MgMnTe2 in P-4m2 by HSE06 hybrid DFT (remark: not the ground state) → maximum local spin moment 4.478 μ_B
RhNi2Au2B2 in Pbam by DFT (PBE) → maximum local spin moment 0.000 μ_B
K2CoNiO4 in P-3m1 by DFT (PBE) → maximum local spin moment 0.766 μ_B
alpha-MoCl3 by rVV10 → maximum local spin moment 1.261 μ_B
KSrCrO3 in Cmce by r2SCAN meta-GGA → maximum local spin moment 2.680 μ_B
CsMnTiF6 in Imma by PBE+U → maximum local spin moment 4.680 μ_B
YLu3V4O16 in C222 by r2SCAN meta-GGA → maximum local spin moment 0.000 μ_B
Li2FeO3 in Cmc2_1, biaxial ε∥ = +2%, (100) plane by r2SCAN meta-GGA → maximum local spin moment 3.076 μ_B
CaCoCrO4 in Pnma by r2SCAN meta-GGA → maximum local spin moment 2.870 μ_B
AuCrC2O6 in R-3 by WC → maximum local spin moment 2.718 μ_B
Cs2Ni2Cl3I3 in Cm, ε = +1% along [001], all other strain components zero by DFT (PBE) → maximum local spin moment 1.366 μ_B, E_strain 0.289 meV atom⁻¹, uniaxial stress (+ tensile, − compressive) 0.357 GPa
NiMn2SnO6 in R3, biaxial ε∥ = +1.5%, (0001) plane by HSE03 → maximum local spin moment 4.368 μ_B
Fe5Au4Ag in Imma by DFT (PBE) → maximum local spin moment 2.940 μ_B
La2FeAlO6 in R-3, biaxial ε∥ = +1.5%, (0001) plane by DFT (PBEsol) (remark: doubtful) → maximum local spin moment 2.501 μ_B, E_strain 33.16 meV atom⁻¹
MnGeS2 in C2/m, under biaxial strain of -1.5% in the (001) plane, other dimensions fixed by LDA+U → maximum local spin moment 4.350 μ_B
Ba2FeTaO6 in P4/mmm by HSE06 hybrid DFT → maximum local spin moment 4.234 μ_B